DFT results

wurtzite InAs (P63mc), neutral In vacancy, In-rich | r2SCAN+rVV10 (remark: ends as As on In's site beside a vacancy of As) | formation enthalpy: 3.3 eV
ScCuSi (P-62m, #189), (10-10) facet, terminated by Sc over Si | r2SCAN | electron work function: 3.1 eV